DFT results

Formula, Symmetry, System, Method, Remark, Result
ZnO, -, "antimony replacing zinc (SbZn), total spin moment of 1 μB in the +2 charge state and 0 μB in the +1 charge state", r²SCAN, one charge is never the lowest (negative U); such values missed their lab check, "relaxation energy (charge +2, from the geometry of charge +1) 0.73 eV; Huang Rhys factor (charge +2, from the geometry of charge +1) 38; effective phonon energy (charge +2, along the +2/+1 configuration coordinate) 15 meV; relaxation energy (charge +1, from the geometry of charge +2) 0.62 eV; Huang Rhys factor (charge +1, from the geometry of charge +2) 24; effective phonon energy (charge +1, along the +2/+1 configuration coordinate) 19 meV"
GaAs, -, "arsenic vacancy defect adjacent to the hydrogen interstitial (Vac_As–H_i), total spin moment of 1 μB in the -1 charge state and 0 μB in the -2 charge state", DD-r²SCAN, one charge is never the lowest (negative U); the same atoms are lower as another defect; from an extrapolated curve; such values missed their lab check, "relaxation energy (charge -1, from the geometry of charge -2) 0.47 eV"
rutile SnO2, -, "carbon replacing oxygen (CO), total spin moment of 1 μB in the +3 charge state and 0 μB in the +2 charge state", HISS, it has rearranged away from the named sites; the same atoms are lower as another defect; a lower electronic state was found; such values missed their lab check, "relaxation energy (charge +3, from the geometry of charge +2) 2.45 eV; relaxation energy (charge +2, from the geometry of charge +3) 1.91 eV"
antiferrodistortive SrTiO3, -, "copper replacing titanium (CuTi), total spin moment of 2 μB in the -1 charge state and 1 μB in the -2 charge state", r²SCAN, depends on the cell's size; may include a distortion of the host itself; such values missed their lab check, "relaxation energy (charge -1, from the geometry of charge -2) 0.80 eV; Huang Rhys factor (charge -1, from the geometry of charge -2) 30; effective phonon energy (charge -1, along the -1/-2 configuration coordinate) 19 meV; relaxation energy (charge -2, from the geometry of charge -1) 0.84 eV; Huang Rhys factor (charge -2, from the geometry of charge -1) 30; effective phonon energy (charge -2, along the -1/-2 configuration coordinate) 20 meV"
Si, -, "substitutional antimony impurity adjacent to a substitutional tellurium impurity (SbSi–TeSi), total spin moment of 0 μB in the +3 charge state and 1 μB in the +2 charge state", DD-r²SCAN, the pair isn't bound at some charges; such values missed their lab check, "relaxation energy (charge +3, from the geometry of charge +2) 0.22 eV; Huang Rhys factor (charge +3, from the geometry of charge +2) 13; effective phonon energy (charge +3, along the +3/+2 configuration coordinate) 16 meV; relaxation energy (charge +2, from the geometry of charge +3) 0.17 eV; Huang Rhys factor (charge +2, from the geometry of charge +3) 14; effective phonon energy (charge +2, along the +3/+2 configuration coordinate) 12 meV"
GaN, -, "tin replacing gallium adjacent to the hydrogen interstitial (Sn_Ga–H_i), M_tot = 1 μ_B at q = +1, M_tot = 0 μ_B at q = 0, metastable state at q = +1", DD-r²SCAN, one charge is never the lowest (negative U); such values missed their lab check, "relaxation energy (charge +1, from the geometry of charge 0) 0.82 eV; Huang Rhys factor (charge +1, from the geometry of charge 0) 20; effective phonon energy (charge +1, along the +1/0 configuration coordinate) 37 meV; relaxation energy (charge 0, from the geometry of charge +1) 1.18 eV; Huang Rhys factor (charge 0, from the geometry of charge +1) 23; effective phonon energy (charge 0, along the +1/0 configuration coordinate) 49 meV"
4H-SiC, P63mc, "F on C's site next to a vacancy of C, on the quasi-cubic site of C and the quasi-cubic site of C, net spin 0 μB at charge +3 and 1 μB at charge +2, in a metastable form at charge +3", HSE06, such values missed their lab check, "relaxation energy (charge +3, from the geometry of charge +2) 0.55 eV; Huang Rhys factor (charge +3, from the geometry of charge +2) 12; effective phonon energy (charge +3, along the +3/+2 configuration coordinate) 40 meV; relaxation energy (charge +2, from the geometry of charge +3) 0.58 eV; Huang Rhys factor (charge +2, from the geometry of charge +3) 12; effective phonon energy (charge +2, along the +3/+2 configuration coordinate) 44 meV"
AlN, -, "tungsten replacing aluminum (WAl), total spin moment of 1 μB in the +2 charge state and 2 μB in the +1 charge state", HSE06, such values missed their lab check, "relaxation energy (charge +2, from the geometry of charge +1) 0.80 eV; Huang Rhys factor (charge +2, from the geometry of charge +1) 16; effective phonon energy (charge +2, along the +2/+1 configuration coordinate) 43 meV; relaxation energy (charge +1, from the geometry of charge +2) 0.79 eV; Huang Rhys factor (charge +1, from the geometry of charge +2) 16; effective phonon energy (charge +1, along the +2/+1 configuration coordinate) 42 meV"
InP, -, "antimony replacing indium (SbIn), total spin moment of 1 μB in the +1 charge state and 0 μB in the 0 charge state", HSE06, such values missed their lab check, "relaxation energy (charge +1, from the geometry of charge 0) 0.19 eV; Huang Rhys factor (charge +1, from the geometry of charge 0) 8.7; effective phonon energy (charge +1, along the +1/0 configuration coordinate) 20 meV; relaxation energy (charge 0, from the geometry of charge +1) 0.19 eV; Huang Rhys factor (charge 0, from the geometry of charge +1) 8.6; effective phonon energy (charge 0, along the +1/0 configuration coordinate) 20 meV"
alpha-quartz SiO2, P3221, "Al on Si's site next to a vacancy of O, net spin 0 μB at charge +1 and 1 μB at charge 0, in a metastable form at charge +1", DD-r²SCAN, it has rearranged away from the named sites; one charge is never the lowest (negative U); such values missed their lab check, "relaxation energy (charge +1, from the geometry of charge 0) 3.26 eV; relaxation energy (charge 0, from the geometry of charge +1) 3.05 eV"
HfO2, Pca21, "W on Hf's site, net spin 2 μB at charge -2 and 1 μB at charge -3", r²SCAN, one charge is never the lowest (negative U); such values missed their lab check, "relaxation energy (charge -2, from the geometry of charge -3) 1.18 eV; Huang Rhys factor (charge -2, from the geometry of charge -3) 53; effective phonon energy (charge -2, along the -2/-3 configuration coordinate) 18 meV; relaxation energy (charge -3, from the geometry of charge -2) 1.08 eV; Huang Rhys factor (charge -3, from the geometry of charge -2) 54; effective phonon energy (charge -3, along the -2/-3 configuration coordinate) 16 meV"
hexagonal La2O3, P-3m1, "oxygen self-interstitial (O_i), M_tot = 0 μ_B at q = +2, M_tot = 1 μ_B at q = +1, metastable state at q = +1", r²SCAN, one charge is never the lowest (negative U); from an extrapolated curve; such values missed their lab check, "relaxation energy (charge +2, from the geometry of charge +1) 2.03 eV; relaxation energy (charge +1, from the geometry of charge +2) 4.03 eV"
InGaZnO4, P2/m, "tin replacing gallium adjacent to tungsten replacing indium (SnGa–WIn), with an ordered cation distribution, In sublattice site surrounded by 6 O at 2.19 Å on average, net spin moment 1 μB when the charge is +3 and 2 μB when it is +2", r²SCAN, the same atoms are lower as another defect; the pair isn't bound at some charges; from an extrapolated curve; such values missed their lab check, "relaxation energy (charge +2, from the geometry of charge +3) 0.72 eV; Huang Rhys factor (charge +2, from the geometry of charge +3) 19"
MgO, -, "carbon replacing oxygen (CO), M_tot = 1 μ_B at q = +3, M_tot = 2 μ_B at q = +2, metastable state at q = +2", HISS, it has rearranged away from the named sites; one charge is never the lowest (negative U); such values missed their lab check, "relaxation energy (charge +3, from the geometry of charge +2) 1.69 eV; Huang Rhys factor (charge +3, from the geometry of charge +2) 42; effective phonon energy (charge +3, along the +3/+2 configuration coordinate) 34 meV; relaxation energy (charge +2, from the geometry of charge +3) 1.72 eV; Huang Rhys factor (charge +2, from the geometry of charge +3) 39; effective phonon energy (charge +2, along the +3/+2 configuration coordinate) 38 meV"
corundum (Al2O3), -, "lanthanum replacing aluminum adjacent to an oxygen vacancy defect (LaAl–VO), total spin moment of 1 μB in the +3 charge state and 0 μB in the +2 charge state", r²SCAN, one charge would lose its carrier to a band; from an extrapolated curve; such values missed their lab check, "relaxation energy (charge +3, from the geometry of charge +2) 0.84 eV; Huang Rhys factor (charge +3, from the geometry of charge +2) 13"
β-Ga2O3, -, "potassium replacing gallium (KGa), 6-fold O-coordinated Ga site, mean distance 2.00 Å, total magnetic moment 0 μB for q = 0 and 1 μB for q = -1", HSE06, a lower electronic state was found; one charge is never the lowest (negative U); such values missed their lab check, "relaxation energy (charge 0, from the geometry of charge -1) 2.57 eV; Huang Rhys factor (charge 0, from the geometry of charge -1) 34; effective phonon energy (charge 0, along the 0/-1 configuration coordinate) 75 meV; effective phonon energy (charge -1, along the 0/-1 configuration coordinate) 33 meV"